Computed values

Crystal, Space group, Functional, Result
Ca2TaCo4Si3, P-4m2, DFT (r2SCAN), elastic constant C33 172.5 GPa; elastic constant C44 66.43 GPa; ν_VRH 0.295; vL (polycrystal) 5.793 km s⁻¹; transverse acoustic velocity vT in polycrystalline form 3.125 km s⁻¹; ΘD (elastic) 418.0 K
C2Hf3, P-3m1, DFT (r2SCAN), elastic constant C33 293.4 GPa; elastic constant C44 17.28 GPa; ν_VRH 0.364
GaGeMo3Nb3, R3, DFT (r2SCAN), elastic constant C33 332.2 GPa; elastic constant C44 119.9 GPa; ν_VRH 0.284; vL (polycrystal) 6.213 km s⁻¹; transverse acoustic velocity vT in polycrystalline form 3.412 km s⁻¹; ΘD (elastic) 449.2 K
Zr2Sn, P4/nmm, DFT (r2SCAN), elastic constant C33 212.7 GPa; elastic constant C44 45.69 GPa; ν_VRH 0.343
LaBi2O4I, P4/mmm, DFT (r2SCAN), elastic constant C33 75.08 GPa; elastic constant C44 22.65 GPa; ν_VRH 0.271; vL (polycrystal) 3.782 km s⁻¹; transverse acoustic velocity vT in polycrystalline form 2.118 km s⁻¹; ΘD (elastic) 260.1 K
MgRh2Si2Y, P-3m1, DFT (r2SCAN), elastic constant C33 183.4 GPa; elastic constant C44 63.28 GPa; ν_VRH 0.272; vL (polycrystal) 5.842 km s⁻¹; transverse acoustic velocity vT in polycrystalline form 3.271 km s⁻¹; ΘD (elastic) 423.4 K
Al2InZr, P4/mmm, hybrid DFT (HSE06), elastic constant C33 174.8 GPa; elastic constant C44 48.31 GPa; ν_VRH 0.298; vL (polycrystal) 5.267 km s⁻¹; transverse acoustic velocity vT in polycrystalline form 2.825 km s⁻¹; ΘD (elastic) 353.4 K
Mo3TaV2, I4/mmm, DFT (PBEsol), elastic constant C33 404.6 GPa; elastic constant C44 55.11 GPa; ν_VRH 0.357; vL (polycrystal) 5.680 km s⁻¹; transverse acoustic velocity vT in polycrystalline form 2.677 km s⁻¹; ΘD (elastic) 365.2 K